crystal & system & method & remark & Hf 4f7/2 chemical shift referenced to the substrate's own Hf 4f7/2 line [eV] \\
\hline
fluorinated monoclinic HfO2(001), with 7.6 bridging F per nm² & surface Hf atom (bonded to 4 O and 2 F, and to N of the adsorbate; 1.0 Å below the adsorbate-free surface's top heavy atom) beside intact adsorbed HNMe2, coverage 0.95 per nm² & PBEsol ΔSCF on r²SCAN+rVV10 geometries & its lab check passed, but had no case like this; one of several forms of this termination; the surface is metastable, as it has a lower form; less sure for a transition metal in a compound & -0.01 \\